First-principles data

When MgMnF6 (R-3) is measured, the density is 3.39 g/cm³ (LiSbF6 type, X-ray density). At the r2SCAN+U level, MgMnF6 [R-3] shows a density of 3.43 g/cm³ and an energy above competing phases of -85 meV/atom. According to r2SCAN meta-GGA, Cs1 Pt2 S3 [R3̄m] has a density of 6.59 g/cm³, an energy above competing phases of -57 meV/atom and a cohesive energy of 4.32 eV/atom. At the r2SCAN meta-GGA level, Co4InGe3 [R3] shows a density of 8.96 g/cm³, an energy above competing phases of 139 meV/atom, a cohesive energy of 4.06 eV/atom and a states at Fermi level of 0.22 per eV per atom. At the r2SCAN meta-GGA level, Gd3 O6 Y1 [Ia3̄] shows a density of 7.01 g/cm³, an energy above competing phases of -1 meV/atom and a cohesive energy of 7.07 eV/atom. At the r2SCAN meta-GGA level, rubidium difluorophosphate [Pnma] shows a density of 3.08 g/cm³, an energy above competing phases of -1 meV/atom and a cohesive energy of 4.64 eV/atom. According to r2SCAN meta-GGA, Ag1 Rh2 S4 [Fd3̄m] has a density of 5.72 g/cm³, an energy above competing phases of 17 meV/atom, a cohesive energy of 4.15 eV/atom and a states at Fermi level of 0.87 per eV per atom. At the r2SCAN meta-GGA level, Al7 Mg6 [R3̄m] shows a density of 2.24 g/cm³, an energy above competing phases of 4 meV/atom, a cohesive energy of 2.73 eV/atom and a states at Fermi level of 0.37 per eV per atom. According to r2SCAN+U, Ge1 Li2 Mn1 O4 [Pmn2₁] has a density of 3.83 g/cm³ and an energy above competing phases of -29 meV/atom.